Simulation summary

MgO (space group Fm-3m), Sc on Mg's site next to a vacancy of O, charge 0, spin 1/2, about C2v symmetry, nucleus: Mg with 5 O at 2.10 to 2.12 Å, 4.08 Å from the atom with the most spin; PBEsol on HSE06 geometries; quadrupole coupling eQVzz/h of ²⁵Mg 1.50 MHz; net spin on the atom (in its Voronoi cell) -0.010 electrons